formula & case & functional & remark & result \\
\hline
a 5-atom Ni cluster on bare TiN(100) & lowest heaped or upright form & r2SCAN+rVV10 & - & shortest intracluster Ni–Ni distance 2.34 angstrom; d$_{min}$ to surface N 1.83 angstrom; Bader net charge on the supported cluster (positive = electron-deficient) -0.47 e; Σm_Hirshfeld over the cluster atoms (spin only) 1.2 Bohr magnetons; adhesion energy from a single-point free-cluster reference at the supported geometry (positive if bound) 7.83 eV \\
cluster of 6 Ni atoms on α-cristobalite SiO$_2$(101) with 4.9 surface F per nm² & lowest-energy flat-lying configuration & r2SCAN+rVV10 & the flat form isn't level & shortest intracluster Ni–Ni distance 2.21 angstrom; d$_{min}$ to surface O 1.94 angstrom; Bader net charge on the supported cluster (positive = electron-deficient) 0.64 e; Σm_Hirshfeld over the cluster atoms (spin only) 6.1 Bohr magnetons; adhesion energy from a single-point free-cluster reference at the supported geometry (positive if bound) 1.08 eV \\